DFT results

| Formula | System | Theory | Remark | Isotropic ⁷⁵As hyperfine coupling a [MHz] | Axial ⁷⁵As hyperfine coupling b (A∥ = a + 2b) [MHz] |
|---|---|---|---|---|---|
| AsGa | Ga-on-As antisite defect, charge +1, spin 3/2, about Td symmetry, nucleus: As with 4 Ga at 2.44 to 2.47 Å, 4.03 Å from the atom with the most spin, mean of 12 alike | r2SCAN on HSE06 geometries | the ground state is unsure; the isotropic part lacks core polarization; in a test radical the isotropic part was over 25% off the all-electron value | 12.9 | 7.01 |
| α-quartz O2Si | Al-for-Si substitution complexed with an As-for-Si substitution, charge -1, spin 1/2, about C1 symmetry, nucleus: As with 4 O at 1.69 to 1.85 Å, part of the defect and with the most spin | DD-PBE0 on HSE06 geometries | this charge is never the stable one; the isotropic part lacks core polarization | 4172 | 105 |